Computed values

formula	system	method	remark	result
SiH₃SiH₂ adsorbed on the Co/Si-terminated CoSi(100) surface	-	rev-vdW-DF2	this method missed its lab check	formation energy (against SiH4(g) and H2(g)) -2.43 eV
Mo((CH3)3CN)2(CH3NCH2)(N(CH3)2) adsorbed on Mo(110) precovered with 14.3 Si per nm²	1.75 nm² cell	rev-vdW-DF2	this method missed its lab check on clean surfaces; the surface itself rearranges; an adsorbed state may be short-lived	formation energy (against Mo(s), CH4(g), NH3(g) and H2(g)) 8.46 eV; change in adsorption energy from the clean surface (positive if weaker) 2.81 eV
Ru(PF₂)₂(PF₃) adsorbed on the Ru(0001) surface	-	RPBE//rev-vdW-DF2	the same calculation in rev-vdW-DF2 missed its lab check; a ligand is bound by another atom than usual	formation energy (against Ru(s), HF(g), PH3(g) and H2(g)) -5.04 eV
incorporated water (one molecule, as H2O or two hydroxyls) in InGaZnO₄ glass cooled at 3 K ps⁻¹	at a site beside a void where it rests at charge 0 as two hydroxyls, with O bonded to Ga at 1.92 Å, Zn at 1.96 Å, and O bonded to Ga at 1.92 Å, Zn at 2.06 Å, In at 2.28 Å, Fermi level at the conduction band minimum, against water vapour	DD-PBE0	a learned potential made the glass; not checked against measurements, and a related check on crystals missed; without dispersion; one site in one model	formation energy (charge 0) -1.38 eV
SiHCH₂CHCH₂* on the Si-terminated RhSi(011) surface (MnP structure type, axes b < a < c)	-	r²SCAN+rVV10//rev-vdW-DF2	the same calculation in rev-vdW-DF2 missed its lab check	formation energy (against CH4(g), SiH4(g) and H2(g)) 1.43 eV
Cp adsorbed on Co/Si-terminated CoSi2(110)	-	optB88-vdW//rev-vdW-DF2	the same calculation in rev-vdW-DF2 missed its lab check	formation energy (against CH4(g) and H2(g)) 4.90 eV
CHCHCCHCH/HfSi(210) adsorption system (Si-terminated surface, crystal axes chosen so that b < c < a)	-	rev-vdW-DF2	this method missed its lab check	formation energy (against CH4(g) and H2(g)) 5.06 eV
nitrogen incorporated in place of oxygen in an amorphous oxide of In, Ga and Zn in the atomic ratio 2:2:1	O site with bonds to Ga (1.83, 1.87 Å) and In (2.19 Å) before defect formation, εF at the CBM, μ = ½E(N₂) and ½E(O₂)	HSE06	a learned potential made the glass; not checked against measurements, and a related check on crystals missed; one site in one model	formation energy (charge +1) 5.95 eV; formation energy (charge -1) 4.32 eV
amorphous Ga₂O₃ with one O atom replaced by F	O site originally coordinated by three Ga at 1.81, 1.87 and 1.92 Å, Fermi level at the CBM, relative to ½F₂ and ½O₂	HSE06 (relaxed in HSE06)	a learned potential made the glass; not checked against measurements; one site in one model	formation energy (charge +1) 0.53 eV
Ta(HF)NF4 adsorbed on N-terminated ε-TaN(10-11)	-	r²SCAN+rVV10//rev-vdW-DF2	the same calculation in rev-vdW-DF2 missed its lab check; some starts fell apart, so it may be short-lived	formation energy (against Ta(s), HF(g), NH3(g) and H2(g)) -8.61 eV
SiH₂OH adsorbate on the silicon-terminated (112) face of tetragonal-phase MoSi₂	-	optB88-vdW//rev-vdW-DF2	the same calculation in rev-vdW-DF2 missed its lab check	formation energy (against H2O(g), SiH4(g) and H2(g)) -1.59 eV
Al(C₂H₅) adsorbed on the Al/Ni-terminated NiAl(110) surface	-	r²SCAN+rVV10//rev-vdW-DF2	the same calculation in rev-vdW-DF2 missed its lab check	formation energy (against Al(s), CH4(g) and H2(g)) 0.45 eV
cyclo[C(CH)CHCHCHCH] on the Si termination of PtSi(011) (axis setting b < a < c)	-	optB88-vdW//rev-vdW-DF2	the same calculation in rev-vdW-DF2 missed its lab check	formation energy (against CH4(g) and H2(g)) 6.21 eV
one N atom replacing one O atom in amorphous In-Zn oxide (In:Zn atomic ratio 2:1)	O site originally coordinated by two Zn (2.07, 2.10 Å) and two In (2.17, 2.32 Å), Fermi level at the CBM, relative to ½N₂ and ½O₂	r2SCAN	a learned potential made the glass; not checked against measurements, and a related check on crystals missed; a single hole may be bound too weakly; one site in one model	formation energy (charge 0) 4.61 eV
fluorine incorporated in place of oxygen in an amorphous oxide of In, Ga and Zn in the atomic ratio 10:1:1	O site originally coordinated by three In at 2.01, 2.12 and 2.14 Å, Fermi level at the CBM, relative to ½F₂ and ½O₂	r2SCAN	a learned potential made the glass; not checked against measurements; one site in one model; in a larger cell the conduction band may take its electrons	formation energy (charge -1) 0.34 eV
an interstitial N2 molecule in amorphous In-Ga-Zn oxide (In:Ga:Zn = 3:1:1)	at a site beside a void where it rests at charge 0 as an N2 molecule, with N bonded to no metal, and N bonded to no metal, Fermi level at the conduction band minimum, against N2 gas	HISS	a learned potential made the glass; not checked against measurements; without dispersion; one site in one model	formation energy (charge 0) 0.74 eV